Calculated properties

When Co<sub>5</sub>RhPt<sub>2</sub> (space group P3m1, No. 156) is calculated with MACE-MPA-0 (machine-learned potential), the modulus of rigidity (Hill average) is 59.37 GPa, the Hill-averaged Young's modulus is 163.3 GPa, the C11 is 385.2 GPa, the C12 is 160.1 GPa, the C13 is 135.2 GPa and the C33 is 343.2 GPa.
When Sc<sub>3</sub>BiN (space group Pm-3m, No. 221) (on the lattice of Sc3InN) is calculated with MS2, the D(E) averaged from about 0.2 eV below to about 0.2 eV above E<sub>F</sub> is 0.834 states/eV per atom.